Calculated properties

- Ge1 N2 O1 Si1 in P2_1, no. 4, neutral missing oxygen atom, supercell size: 30 atoms, reference: pure elements: GGA-PBEsol (remark: doubtful) ΔE_f 4.36 eV
- Hf in Fm-3m, neutral Hf interstitial, 27-atom cell, from the pure elements: PET-OMat-S (machine-learned potential) ΔE_f 3.86 eV